Computed values

With HSE06, we obtain for the (10-10) face of Sc3RhNi2Sn3 in P-62m (d_slab = 12.6 Å) a density of states within about 0.2 eV of the Fermi level of 0.429 states/eV per atom.

With HSE12, we obtain for Ba2SrCaO4 in P4/mmm a mean electron mass of 0.51 m_e.

Calculations on GaAl2As3 in Pmn2_1 with r2SCAN yield an energy of formation of -0.57 eV/atom.

With MS-PBEl, we obtain for MgAg8In2 in C2/m (remark: doubtful: it includes the strain energy of another functional's geometry) an energy of formation of -0.11 eV/atom.

With MGGAC, we obtain for CsNaHgTe2 in I-4m2 a hole mass (harmonic mean over directions) of 0.489 m_e.

With vdW-DF2, we obtain for the (010) face of BaAuSbTe3 in P2_1/m (d_slab = 8.9 Å) an electron affinity of 3.92 eV.

With MACE-MPA-0+D3(BJ) (machine-learned potential), we obtain for a bromine-for-sulfur substitution (BrS) (site 1 of 3) in In2Ga2S3Te in P3m1 (substitution level 1/12) a substitution energy of -0.05 eV.

With r2SCAN+rVV10, we obtain for a neutral selenium-site vacancy (v_Se) (next to 3 Mn and 1 V) in MnVSe3 in Pm (30-atom simulation cell) (remark: doubtful) a mean outward shift of the defect site's first shell of neighbours of 0.267 Å and a largest shift of a host atom of 0.588 Å.

With r2SCAN, we obtain for a (010) slab of Mn2Ag2AlS6 (thickness t ≈ 10 Å (ordered-cell indices), O substitution at the outermost S sites) a net moment of 0.62 μB/atom.

Calculations on the (010) face of TiVO4 in P2_1/m (d_slab = 7.3 Å) with PBEsol yield a surface energy of 0.46 J/m2.

Calculations on Cu4Zn2Si2TeSe7 in Cc (middle pair) with PBEsol yield an interaction energy of the pair (negative for attraction) of -0.046 eV.

Calculations on Zr4Pt4Si3Ge in Pm with PBEsol yield a calculated band gap of 0.00 eV.